Calculated properties

compound & case & method & remark & result \\
\hline
Cu(hfac)(cod) adsorbed on Al/Cu-terminated η2-CuAl(001) (axes b < c < a) & cod: 1,5-cyclooctadiene, hfac: hexafluoroacetylacetonate & rev-vdW-DF2 & an adsorbed state has a lower form, perhaps behind a barrier; some starts fell apart, so it may be short-lived & adsorption zero-point energy difference, adsorbed minus free state -0.03 eV; q$_{ads}$ (Bader) -1.80 e; change in work function due to adsorption of one adsorbate per 1.48 nm² -0.19 eV; highest harmonic wavenumber of the adsorbate 3098 cm-1 \\
CHCCHO adsorbed on the Rh (100) facet & - & rev-vdW-DF2 & - & adsorption zero-point energy difference, adsorbed minus free state 0.05 eV; q$_{ads}$ (Bader) -0.74 e; change in work function due to adsorption of one adsorbate per 1.16 nm² -0.29 eV; highest harmonic wavenumber of the adsorbate 2988 cm-1 \\